Calculated properties

Formula & System & Functional & Remark & Reaction energy ΔE for taking up the ligand [eV] \\
\hline
LaF$_3$ (0001) & reaction La(acnac)* + F* + Hacnac(g) → La(acnac)2* + HF(g) (acnac = 4-iminopent-2-en-2-olate) at a top La atom (originally bonded to 9 F), 1.33 nm² cell & RPBE//r2SCAN+rVV10 & not checked against measurements; a state may be metastable & 1.51 \\
CuBr(110) & reaction Cu* + TMEDA(g) → Cu(TMEDA)* (TMEDA = tetramethylethylenediamine) at a top Cu atom (originally bonded to 3 Br), 1.78 nm² cell & r2SCAN+rVV10 & not checked against measurements; the whole slab distorted, so it may not be the real surface & -1.42 \\
fluorinated m-ZrO$_2$(-111) with 18.0 F/nm² & reaction Zr* + F* + HI(g) → ZrI* + HF(g) at a top Zr atom (originally bonded to 6 F; already out on the surface, 6.4 Å from its lattice site), in a rebuilt form of the surface, 1.33 nm² cell & rev-vdW-DF2//r2SCAN+rVV10 & not checked against measurements; the surface has many rebuilt forms, and lower ones may exist; the surface is metastable, as it has a lower form & 0.40 \\
clean bixbyite Y$_2$O$_3$(111) & reaction Y(tfac)2* + Htfac(g) → Y(tfac)3* + H* (on O) (tfac = trifluoroacetylacetonate) at a top Y atom (originally bonded to 5 O), 1.94 nm² cell & HSE06-D3(BJ)//r2SCAN+rVV10 & not checked against measurements; a state may be metastable & -1.98 \\
AgCl (100) & reaction Ag* + pyridine(g) → Ag(py)* (py = pyridine) at a top Ag atom (originally bonded to 4 Cl), 1.81 nm² cell & RPBE//r2SCAN+rVV10 & not checked against measurements; the whole slab distorted, so it may not be the real surface & 0.02 \\
chlorinated monoclinic HfO$_2$(-111) surface at a Cl coverage of 9.2 nm⁻² & reaction Hf(NH2)3* + Cl* + NH3(g) → Hf(NH2)4* + HCl(g) at a top Hf atom (originally bonded to 4 O and 3 Cl), 1.31 nm² cell & RPBE//r2SCAN+rVV10 & not checked against measurements; includes the strain of a crowded layer; may include a rearrangement of the surface & 0.63 \\
Ni(111) surface with an adatom & reaction Ni* + CH3COOH(g) → Ni(CH3COO)* + 0.5 H2(g) at the added Ni atom (originally bonded to 3 Ni), 1.30 nm² cell & r2SCAN+rVV10 & not checked against measurements & -1.72 \\
MgF$_2$ (110) & reaction Mg* + THF(g) → Mg(THF)* at a top Mg atom (originally bonded to 5 F), 1.58 nm² cell & rev-vdW-DF2//r2SCAN+rVV10 & not checked against measurements & -1.25 \\
AlN(0001), with three F for every four top Al atoms & reaction Al(OCH3)2* + F* + CH3OH(g) → Al(OCH3)3* + HF(g) at a top Al atom (originally bonded to 3 N and 3 F), 1.33 nm² cell & HSE06-D3(BJ)//r2SCAN+rVV10 & not checked against measurements; a state may be metastable; the polar slab has an unscreened field & 0.02 \\
fluorine-passivated α-Al$_2$O$_3$(0001) with 10.2 fluorine atoms per nm² & reaction Al(CH3CN)* + CH3CN(g) → Al(CH3CN)2* at a top Al atom (originally bonded to 3 F and 3 O), in a rebuilt form of the surface, 1.37 nm² cell & r2SCAN+rVV10 & not checked against measurements; a state may be metastable; the surface has many rebuilt forms, and lower ones may exist & -1.00 \\
fluorinated MgO(111), with 13.1 F per nm² & reaction Mg(CH3)* + F* + Al(CH3)3(g) → Mg(CH3)2* + AlF(CH3)2(g) at a top Mg atom (originally bonded to 3 O and 3 F), 1.22 nm² cell & rev-vdW-DF2//r2SCAN+rVV10 & not checked against measurements & 1.11 \\
β-ZrF4(100) & reaction Zr(CF3COO)* + F* + CF3COOH(g) → Zr(CF3COO)2* + HF(g) at a top Zr atom (originally bonded to 6 F), 1.54 nm² cell & rev-vdW-DF2//r2SCAN+rVV10 & not checked against measurements & 0.10 \\
bare hexagonal La2O3(0001) & reaction LaCl3(NH3)* + NH3(g) → LaCl3(NH3)2* at a top La atom (originally bonded to 6 O), 1.20 nm² cell & RPBE//r2SCAN+rVV10 & not checked against measurements; a state may be metastable & 0.18 \\
5-coordinated surface site of FeF$_3$ (01-12) & reaction Fe(CH3)2* + F* + Al(CH3)3(g) → Fe(CH3)3* + AlF(CH3)2(g) at a top Fe atom (originally bonded to 5 F), 1.33 nm² cell & RPBE//r2SCAN+rVV10 & not checked against measurements; a state may be metastable; its electronic state is in doubt & -1.63 \\
α-AlF3(11-20) & reaction Al(NMe2)* + F* + Ga(NMe2)3(g) → Al(NMe2)2* + GaF(NMe2)2(g) at a top Al atom (originally bonded to 5 F), 1.39 nm² cell & RPBE//r2SCAN+rVV10 & not checked against measurements; a state may be metastable & 0.78 \\
clean bixbyite Sc$_2$O$_3$(111) & reaction Sc(acac)* + Hacac(g) → Sc(acac)2* + H* (on O) at a top Sc atom (originally bonded to 5 O), 1.67 nm² cell & r2SCAN+rVV10 & not checked against measurements; a state may be metastable & -1.58 \\
SrF$_2$ (111) & reaction Sr(CF3COO)* + F* + CF3COOH(g) → Sr(CF3COO)2* + HF(g) at a top Sr atom (originally bonded to 7 F), 1.29 nm² cell & RPBE//r2SCAN+rVV10 & not checked against measurements & 0.45 \\
BaF$_2$ (111) & reaction Ba* + F* + H(Me2amd)(g) → Ba(Me2amd)* + HF(g) (Me2amd = N,N'-dimethylacetamidinate) at a top Ba atom (originally bonded to 7 F), 1.48 nm² cell & RPBE//r2SCAN+rVV10 & not checked against measurements & 2.02 \\
clean bixbyite In$_2$O$_3$(111) & reaction In* + CH3SH(g) → In(SCH3)* + H* (on O) at a top In atom (originally bonded to 5 O), 1.78 nm² cell & r2SCAN+rVV10 & not checked against measurements; a state may be metastable & -1.55 \\
β-ZrF$_4$ (100) surface & reaction Zr* + F* + iPrOH(g) → Zr(OiPr)* + HF(g) at a top Zr atom (originally bonded to 6 F), 1.54 nm² cell & ωB97M-V//r2SCAN+rVV10 & not checked against measurements & -0.20 \\
MnCl$_2$ (10-14) & reaction Mn(N2H4)* + N2H4(g) → Mn(N2H4)2* at a top Mn atom (originally bonded to 5 Cl), 1.58 nm² cell & RPBE//r2SCAN+rVV10 & not checked against measurements & -0.74 \\
Ga$_2$O$_3$(010) (β phase, bare surface) & reaction Ga(SCH3)2* + CH3SH(g) → Ga(SCH3)3* + H* (on O) at a top Ga atom (originally bonded to 3 O), 1.37 nm² cell & HSE06-D3(BJ)//r2SCAN+rVV10 & not checked against measurements; a state may be metastable; the surface is metastable, as it has a lower form & -1.44 \\
LiF(100) & reaction Li* + F* + CF3COOH(g) → Li(CF3COO)* + HF(g) at a top Li atom (originally bonded to 5 F), 1.18 nm² cell & rev-vdW-DF2//r2SCAN+rVV10 & not checked against measurements & 0.34 \\
InF$_3$ (01-12) & reaction In* + CH3CN(g) → In(CH3CN)* at a top In atom (originally bonded to 6 F), 1.17 nm² cell & r2SCAN+rVV10 & not checked against measurements & -0.88 \\
CdF$_2$ (111) & reaction Cd(OCH3)* + F* + Si(CH3)3(OCH3)(g) → Cd(OCH3)2* + SiF(CH3)3(g) at a top Cd atom (originally bonded to 7 F), 1.50 nm² cell & r2SCAN+rVV10 & not checked against measurements; a state may be metastable & -0.21 \\
β-PbF$_2$ (111) surface & reaction PbBr* + F* + SiBr4(g) → PbBr2* + SiFBr3(g) at a top Pb atom (originally bonded to 7 F), 1.35 nm² cell & ωB97M-V//r2SCAN+rVV10 & not checked against measurements; may include a rearrangement of the surface & -1.20 \\
NiF$_2$ (110) & reaction Ni(hfac)* + F* + Hhfac(g) → Ni(hfac)2* + HF(g) at a top Ni atom (originally bonded to 5 F), 1.20 nm² cell & r2SCAN+rVV10 & not checked against measurements; crowded by its periodic images & 0.30 \\
a-HfOF$_2$ & reaction Hf(C2H5)* + F* + C2H6(g) → Hf(C2H5)2* + HF(g) at a top Hf atom (originally bonded to 6 F), 1.39 nm² cell & RPBE//r2SCAN+rVV10 & not checked against measurements; a state may be metastable; one site of one small amorphous model & 3.21 \\
CrF3(01-12) at its fivefold site & reaction Cr(hfac)2* + F* + Hhfac(g) → Cr(hfac)3* + HF(g) at a top Cr atom (originally bonded to 5 F), 1.27 nm² cell & r2SCAN+rVV10 & not checked against measurements; a state may be metastable; crowded by its periodic images & 1.38 \\
ScF3(100) at its sixfold site & reaction Sc(HCOO)2* + F* + HCOOH(g) → Sc(HCOO)3* + HF(g) at a top Sc atom (originally bonded to 6 F), 1.62 nm² cell & ωB97M-V//r2SCAN+rVV10 & not checked against measurements; a state may be metastable & 0.10 \\
SnF$_4$ (001) & reaction SnBr2* + F* + SiBr4(g) → SnBr3* + SiFBr3(g) at a top Sn atom (originally bonded to 6 F), 1.65 nm² cell & HSE06-D3(BJ)//r2SCAN+rVV10 & not checked against measurements; a state may be metastable & -0.29 \\
GaN(0001) with F at three quarters of a monolayer relative to the top Ga layer & reaction Ga* + F* + Si(CH3)3(OCH3)(g) → Ga(OCH3)* + SiF(CH3)3(g) at a top Ga atom (originally bonded to 3 N and 3 F), 1.40 nm² cell & HSE06-D3(BJ)//r2SCAN+rVV10 & not checked against measurements; the polar slab has an unscreened field & -0.90 \\